We ran LAK on r2SCAN geometries on an In atom (with a share of the trapped electrons; neighbours O at 2.10, 2.17, 2.23 and 2.36 Å; nearest metal In at 2.80 Å; 4.63 Å from the defect) at interstitial H (charge -1; as a hydroxyl; nearest metals Ga at 2.4 Å, In at 2.6 Å, In at 2.8 Å, Ga at 2.8 Å and In at 2.8 Å) in amorphous InGaZnO4 of low density (5.53 g/cm³) (remark: such values missed their lab check, which had only other elements; a learned potential made the glass; the structure isn't a minimum in HSE06; metals trap two of the electrons, and in HSE06 such forms are almost never as stable as charge +1; includes a lasting rearrangement of the glass; the sign means little, as η is near 1) and found that its quadrupole coupling C_Q of ¹¹⁵In is -246 MHz and its field-gradient asymmetry η is 0.90. We ran LAK on r2SCAN geometries on an In atom (bonded to 6 O; 3.37 Å from the defect) at an O vacancy holding two H (charge 0; as two H on metals; the missing O was bonded to 2 In and 2 Zn; nearest metals Zn at 2.0 Å, In at 2.1 Å, In at 2.2 Å, Zn at 2.5 Å and Zn at 3.4 Å) in a-In–Ga–Zn–O with cation ratio In:Ga:Zn = 2:1:1 (remark: such values missed their lab check, which had only other elements; a learned potential made the glass) and found that its quadrupole coupling C_Q of ¹¹⁵In is 191 MHz. When an In atom (neighbours O at 2.14, 2.15, 2.17, 2.20 and 2.20 Å; nearest metal In at 3.12 Å; 2.14 Å from the defect) at an O vacancy (charge +2; the missing O was bonded to 3 In; nearest metals In at 2.1 Å, In at 2.5 Å, In at 3.3 Å, In at 3.4 Å and In at 3.5 Å) in a-In2O3 is calculated with LAK on r2SCAN geometries (remark: such values missed their lab check, which had only other elements; a learned potential made the glass; includes a lasting rearrangement of the glass; the sign means little, as η is near 1), the quadrupole coupling C_Q of ¹¹⁵In is 185 MHz and the field-gradient asymmetry η is 0.96. When an In atom (bonded to 5 O at 2.08 to 2.17 Å) in a-In–Ga–Zn–O with cation ratio In:Ga:Zn = 2:2:1 (defect-free, quenched sample 6) is calculated with r2SCAN with semicore states (remark: such values missed their lab check, which had only other elements; a learned potential made the glass), the quadrupole coupling C_Q of ¹¹⁵In is 196 MHz. We ran LAK on r2SCAN geometries on an In atom (with a share of the trapped electrons; neighbours O at 2.19, 2.20, 2.25, 2.27 and 2.29 Å; nearest metal In at 3.04 Å; 1.97 Å from the defect) at an O vacancy (charge 0; the missing O was bonded to 3 In; nearest metals In at 1.7 Å, In at 2.0 Å, In at 2.1 Å, In at 3.7 Å and In at 3.7 Å) in amorphous ternary oxide containing indium and gallium in a mole ratio of 3 to 1 (remark: such values missed their lab check, which had only other elements; a learned potential made the glass; the structure isn't a minimum in HSE06; it may ionize in a larger cell) and found that its quadrupole coupling C_Q of ¹¹⁵In is 117 MHz and its field-gradient asymmetry η is 0.73. We ran LAK on r2SCAN geometries on an In atom (bonded to 6 O; to 5 O without the defect; 3.71 Å from the defect) at interstitial H (charge -1; as a hydroxyl; nearest metals In at 2.5 Å, In at 2.6 Å, In at 2.6 Å, In at 2.7 Å and Zn at 3.4 Å) in a-In–Ga–Zn–O with cation ratio In:Ga:Zn = 5:1:3 (remark: such values missed their lab check, which had only other elements; a learned potential made the glass; it may ionize in a larger cell; metals trap two of the electrons, and in HSE06 such forms are almost never as stable as charge +1; includes a lasting rearrangement of the glass) and found that its quadrupole coupling C_Q of ¹¹⁵In is -200 MHz.